Calculations on tetragonal Ni₂AuAl [P4/mmm] with HISS (remark: without LO-TO splitting) yield a highest optical phonon frequency at Γ of 273 cm⁻¹. Calculations on Na2YBiTe4 [P2/m] (+1% biaxial strain in the (100) plane) with PBEsol (remark: without LO-TO splitting) yield a highest optical phonon frequency at Γ of 169 cm⁻¹. With r2SCAN, we obtain for CdAsP [P3m1] (remark: without LO-TO splitting) a highest optical phonon frequency at Γ of 285 cm⁻¹. With MACE-MPA-0 (machine-learned potential), we obtain for NiAs-type NbS [P6₃/mmc] (-3% biaxial strain in the (10-10) plane) (remark: without LO-TO splitting) a highest optical phonon frequency at Γ of 404 cm⁻¹. Calculations on rhombohedral K₂ZnGeCl₆ [R3] (-1.5% biaxial strain in the (10-10) plane) with PBEsol (remark: without LO-TO splitting) yield a highest optical phonon frequency at Γ of 344 cm⁻¹. With PBEsol, we obtain for K2MnCl4Br2 [I4/mmm] (+2.4% biaxial strain in the (001) plane) (remark: without LO-TO splitting) a highest optical phonon frequency at Γ of 342 cm⁻¹. With PET-MAD-S 1.6 (machine-learned potential), we obtain for orthorhombic TaPt₂ [Immm] (+2.4% shear strain between [100] and [010]) (remark: without LO-TO splitting) a highest optical phonon frequency at Γ of 167 cm⁻¹. Calculations on orthorhombic Sn₂V₂CGe₃ [Pmm2] with PBEsol (remark: without LO-TO splitting) yield a highest optical phonon frequency at Γ of 669 cm⁻¹. Calculations on orthorhombic ZnAs [Pbca] (-0.8% uniaxial strain along [010]) with r2SCAN (remark: without LO-TO splitting) yield a highest optical phonon frequency at Γ of 261 cm⁻¹. With PBEsol, we obtain for tetragonal GaAl₂PAs₂ [I4̄m2] (-2% uniaxial strain along [001]) (remark: without LO-TO splitting) a highest optical phonon frequency at Γ of 412 cm⁻¹. Calculations on tetragonal Zr₄TiZn [P4/mmm] with PBEsol (remark: without LO-TO splitting) yield a highest optical phonon frequency at Γ of 226 cm⁻¹. With HSE06, we obtain for tetragonal Sc₂ZrNbGe₂ [P4̄m2] (remark: without LO-TO splitting) a highest optical phonon frequency at Γ of 286 cm⁻¹.